We ran DD-PBE0 on HSE06 geometries on Ga on Zn's site next to a vacancy of Zn in wurtzite ZnO [P63mc] (charge 0, spin 1/2, about C1 symmetry, nucleus: Zn with 4 O at 1.93 to 2.00 Å, 2.0 Å from the atom with the most spin) and found that its ⁶⁷Zn quadrupolar coupling constant CQ is 17.1 MHz and its local spin population from Voronoi analysis is 0.006 electrons.